{"compound": "orthorhombic Pt3Au", "space_group": "Pmmm, orthorhombic", "system": "(1 1 0) surface plane, 9.1 Å film", "method": "AM05", "work function [eV]": 5.61}
{"compound": "monoclinic ordered ZnSn0.5Si0.5P2", "space_group": "C2, monoclinic", "method": "rSCAN", "mean electron effective mass [m_e]": 0.42}
{"compound": "tetragonal NbNiGe", "space_group": "I4/mmm, tetragonal", "system": "Ga on the Ge site (Ga_Ge), 1 in 10", "method": "r2SCAN+SOC", "density of states within about 0.4 eV of the Fermi level [states/eV per atom]": 0.622}
{"compound": "orthorhombic RbH2OF", "space_group": "Pnma, orthorhombic", "system": "(0 1 0) surface plane, 8.3 Å film", "method": "BLYP", "ionization energy [eV]": 6.29}
{"compound": "monoclinic Al7PAs6", "space_group": "Cm, monoclinic", "system": "Ge on the As site (Ge_As) (site 6 of 6), 1 in 18", "method": "HSE06", "calculated widest gap near the Fermi level [eV]": 1.689, "calculated gap between filled and empty levels [eV]": 0.000}
{"compound": "rhombohedral V2CS2", "space_group": "R-3m, rhombohedral", "system": "Bi on the S site (Bi_S), 1 in 14", "method": "rVV10", "substitution energy [eV]": 1.14}
{"compound": "In3Ga3WO12", "space_group": "R3", "system": "neutral Ga-on-In antisite, 38-atom cell", "method": "LDA", "calculated widest gap near the Fermi level [eV]": 2.069, "calculated gap between filled and empty levels [eV]": 2.069}
{"compound": "monoclinic gold(III) phosphate", "space_group": "C2/c, monoclinic", "method": "r2SCAN", "bulk modulus [GPa]": 33}
{"compound": "monoclinic Co3RhPt2Al8", "space_group": "Cm, monoclinic", "method": "HSE06", "calculated band gap [eV]": 0.00}
{"compound": "Mg6PtAg2", "space_group": "P-3m1", "system": "(10-10) surface, 8.1 Å film", "method": "PET-OMat-S (machine-learned potential)", "remark": "doubtful: the cells may differ in a second way, such as a distortion that only some of them made, so their differences needn't come from the stated change", "surface energy [J/m2]": 0.77}
{"compound": "tetragonal SrAgAl6", "space_group": "P4/mmm, tetragonal", "method": "PBEsol", "density of states within about 0.4 eV of the Fermi level [states/eV per atom]": 0.276, "shear modulus (Hill average) [GPa]": 28.75, "Young's modulus (Hill average) [GPa]": 75.35, "elastic constant C11 [GPa]": 104.3, "elastic constant C12 [GPa]": 25.07, "elastic constant C13 [GPa]": 61.53}
{"compound": "tetragonal CuTi2Te4", "space_group": "I4_1/amd, tetragonal", "system": "Hf on the Ti site (Hf_Ti), 1 in 8", "method": "PBEsol+DMFT", "largest lasting moment of a d shell in the paramagnet [μB]": 0.406, "largest instantaneous moment of a d shell [μB]": 1.595}
{"compound": "orthorhombic Rb3Li3Zn2CdS6", "space_group": "F222, orthorhombic", "method": "r2SCAN", "formation energy [eV/atom]": -1.31}
{"compound": "RuRhAlSi", "space_group": "F-43m", "method": "PET-MAD-S 1.6 (machine-learned potential)", "bulk modulus [GPa]": 210}
{"compound": "hexagonal La3Co3Sb", "space_group": "P6_3/m, hexagonal", "system": "Ge on the Sb site (Ge_Sb), 1 in 4", "method": "HSE06", "remark": "doubtful: the cells may be in different spin or electronic states, so their differences needn't come from the stated change", "density of states within about 0.4 eV of the Fermi level [states/eV per atom]": 0.553, "spin polarisation near the Fermi level [%]": -9.22, "net spin moment of the cell [μB]": 15.46, "largest spin moment on one atom [μB]": 2.098}
{"compound": "tetragonal LiAgHgBr4", "space_group": "I-4, tetragonal", "method": "HSE06", "bulk modulus [GPa]": 11}
{"compound": "orthorhombic ordered In0.75Al0.25As0.5Sb0.5", "space_group": "Fmm2, orthorhombic", "system": "neutral antisite As on the Al sublattice (As_Al), 32-atom cell", "method": "M05", "calculated widest gap near the Fermi level [eV]": 0.797, "calculated gap between filled and empty levels [eV]": 0.797}
{"compound": "orthorhombic RuIrO4", "space_group": "Cmmm, orthorhombic", "system": "(0 1 0) surface plane, 9.5 Å film", "method": "r2SCAN", "work function [eV]": 5.98}
{"compound": "tetragonal PtAu2Zn", "space_group": "P4mm, tetragonal", "method": "r2SCAN", "formation energy [eV/atom]": -0.24}
{"compound": "tetragonal Cs2NbClI5", "space_group": "I4mm, tetragonal", "system": "neutral I-site vacancy (V_I) (site 2 of 2), 36-atom cell, from the pure elements", "method": "PBEsol", "formation energy [eV]": 1.77}
{"compound": "hexagonal VIrGa", "space_group": "P-62m, hexagonal", "system": "(10-10) surface plane, 12.4 Å film", "method": "r2SCAN", "mean distance to the nearest neighbour [Å]": 2.514, "distance between the film's outermost nuclei [Å]": 10.66, "shortest distance between two atoms [Å]": 2.431}
{"compound": "cubic Ta6GaSb", "space_group": "Pm-3, cubic", "method": "r2SCAN", "density of states within about 0.4 eV of the Fermi level [states/eV per atom]": 0.921}
{"compound": "CuAu-type copper indium sulfide", "system": "Mn on the Cu site (Mn_Cu), 1 in 8", "method": "r2SCAN+rVV10", "remark": "doubtful: the moment doesn't fit the electron count, so bands are partly filled on this k-mesh", "net spin moment of the cell [μB]": 4.966, "largest spin moment on one atom [μB]": 4.283}
{"compound": "rhombohedral RaMoF6", "space_group": "R-3m, rhombohedral", "system": "S on the F site (S_F), 1 in 18", "method": "r2SCAN0", "remark": "doubtful: the cells may differ in a second way, such as a distortion that only some of them made, so their differences needn't come from the stated change", "calculated widest gap near the Fermi level [eV]": 3.300, "calculated gap between filled and empty levels [eV]": 3.300}
{"compound": "tetragonal Y5PtZn4", "space_group": "P4/mmm, tetragonal", "system": "(1 1 0) surface plane, 5.0 Å film", "method": "PBEsol", "surface energy [J/m2]": 1.23}
{"compound": "Ag3AsO4", "space_group": "P-43n", "system": "Ni substituting for As, 1 in 4", "method": "HSEsol", "net spin moment of the cell [μB]": 5, "largest spin moment on one atom [μB]": 1.991}
{"compound": "orthorhombic RbBeF3", "space_group": "P2_12_12_1, orthorhombic", "system": "(0 0 1) surface plane, 18.8 Å film", "method": "HSE06", "calculated smallest direct gap [eV]": 8.344}
{"compound": "YInO3", "space_group": "P63cm", "system": "Dy substituting for Y (site 2 of 2), 1 in 6", "method": "PBEsol", "net spin moment of the cell [μB]": 5.016, "largest spin moment on one atom [μB]": 4.863}
{"compound": "tetragonal CaZn3Ga", "space_group": "I4mm, tetragonal", "system": "(1 0 0) surface plane, 8.3 Å film", "method": "PBEsol", "density of states within about 0.2 eV of the Fermi level [states/eV per atom]": 0.391}
{"compound": "rhombohedral ordered Sn1.5GeSi0.5N4", "space_group": "R3m, rhombohedral", "system": "C on the N site (C_N) (site 1 of 4), 1 in 32", "method": "MVS", "calculated widest gap near the Fermi level [eV]": 1.070, "calculated gap between filled and empty levels [eV]": 0.000}
{"compound": "Ir2Rh", "space_group": "I41/amd", "system": "(001) surface, 5.7 Å film", "method": "optB86b-vdW", "density of states within about 0.2 eV of the Fermi level [states/eV per atom]": 1.432}
{"compound": "Rh2AgAuP4O16", "space_group": "C2/m", "method": "PBEsol", "remark": "doubtful: the cell and its end members may not have kept one structure", "energy of mixing from RhAgP2O8 and RhAuP2O8 in the C2/m structure [meV/atom]": -1.068}